- VPBr (space group P63mc), sheet, 2 layers: PBE+D3(BJ) energy of cleavage 0.71 J/m^2
- TaMoSe4 (space group Cm), sheet, 2 layers: MS2 (remark: doubtful: it includes the strain energy of another functional's geometry) energy of cleavage 0.00 J/m^2
- beta-InSe (space group P6₃/mmc, No. 194), isolated sheet, 2 layers: PET-OMat-S+D3(BJ) (machine-learned potential) energy of cleavage 0.32 J/m^2
- W₂SSe₃ (space group C2/m, No. 12), isolated sheet, 1 layer: LDA energy of cleavage 0.31 J/m^2
- PbSe (space group Cmcm, No. 63), isolated sheet, 2 layers: rev-vdW-DF2 energy of cleavage 0.44 J/m^2
- Sn2S3Se (space group Pm), sheet, 1 layer: PBE+D3(BJ) energy of cleavage 0.32 J/m^2
- PbO (space group P4/nmm), sheet, 4 layers: r²SCAN+rVV10 energy of cleavage 0.39 J/m^2
- BiSbSeTe2 (space group C2/m), sheet, 2 layers: PBE+D3(BJ) energy of cleavage 0.44 J/m^2
- CuI (space group P3m1), sheet, 2 layers: PET-OMAD-S+D3(BJ) (machine-learned potential) energy of cleavage 0.56 J/m^2
- NaTiWO4 (space group P3m1), sheet, 1 layer: PBE+D3(BJ) energy of cleavage 0.67 J/m^2
- CdI2-type MgI2 (space group P-3m1), sheet, 3 layers: LDA energy of cleavage 0.14 J/m^2
- WSeS (space group P-3m1, No. 164), isolated sheet, 1 layer: PET-OMat-S+D3(BJ) (machine-learned potential) energy of cleavage 0.54 J/m^2
- skippenite (Bi2Se2Te) (space group R-3m), sheet, 3 layers: PET-MAD-S 1.6+D3(BJ) (machine-learned potential) energy of cleavage 0.35 J/m^2
- HfSrTe₆ (space group Amm2, No. 38), isolated sheet, 2 layers: PBE+D3(BJ) (remark: doubtful) energy of cleavage 0.56 J/m^2
- In2BrI (space group Amm2), sheet, 2 layers: LDA energy of cleavage 0.45 J/m^2
- In₆Se₃Te₂S (space group Cm, No. 8), isolated sheet, 1 layer: revPBE+D3(BJ) (remark: doubtful: it includes the strain energy of another functional's geometry) energy of cleavage 0.47 J/m^2
- MoSTe (space group P-3m1, No. 164), isolated sheet, 2 layers: SevenNet-0+D3(BJ) (machine-learned potential) energy of cleavage 0.50 J/m^2
- TaSe₂ (space group P6₃/mmc, No. 194), isolated sheet, 3 layers: GGA-PBE (remark: doubtful: it includes the strain energy of another functional's geometry) energy of cleavage -0.09 J/m^2
- SrBiS2F (space group P4/nmm), sheet, 1 layer: rev-vdW-DF2 energy of cleavage 0.57 J/m^2
- PtZnO2 (space group P4/nmm), sheet, 1 layer: rev-vdW-DF2 energy of cleavage 0.49 J/m^2
- ZrSSe (space group P3m1), sheet, 5 layers: PET-MAD-S 1.6+D3(BJ) (machine-learned potential) energy of cleavage 0.34 J/m^2
- ZrHfS₄ (space group C2/m, No. 12), isolated sheet, 2 layers: r²SCAN+D3(BJ) energy of cleavage 0.35 J/m^2
- Mo₂SSe₃ (space group P2/m, No. 10), isolated sheet, 2 layers: PBE+D3(BJ) energy of cleavage 0.56 J/m^2
- 1T-SnSSe, isolated sheet, 4 layers: PBE+D3(BJ) energy of cleavage 0.37 J/m^2